formula  symmetry  system  theory  density of states within about 0.4 eV of the Fermi level [states/eV per atom]
Y8ZnP3Te4  R-3m  neutral Te vacancy (site 1 of 2), 32-atom cell  DFT-HSE06  0.437